DFT results

[DFT-r2SCAN] GaTi4N3 (space group P63/mmc, hexagonal), Fe interstitial defect (Fe_{i}): volume occupied by a single inserted Fe atom = 9.3 Å^3, Fe-induced change in net cell magnetic moment (one atom added) = 2.26 Bohr magnetons
[DFT-r2SCAN] HfTaN (space group P4/nmm), interstitial Fe: volume occupied by a single inserted Fe atom = 17.1 Å^3, Fe-induced change in net cell magnetic moment (one atom added) = 0.00 Bohr magnetons
[DFT-r2SCAN] La15Ni8O32 (space group Cm, monoclinic), Fe interstitial defect (Fe_{i}): volume occupied by a single inserted Fe atom = 20.8 Å^3, Fe-induced change in net cell magnetic moment (one atom added) = -2 Bohr magnetons
[DFT-r2SCAN] Fe9Co7 (space group Pm-3m), interstitial Fe: volume occupied by a single inserted Fe atom = 20.1 Å^3, Fe-induced change in net cell magnetic moment (one atom added) = 0.91 Bohr magnetons